Calculated properties

* V3Mo3Si2 (space group R32), (10-10) surface, 9.7 Å film: r2SCAN+D3(BJ) WF 4.15 eV
* Si (space group P21/m), (110) surface, 9.7 Å film, hydrogen-capped: WC CBM depth below vacuum 3.67 eV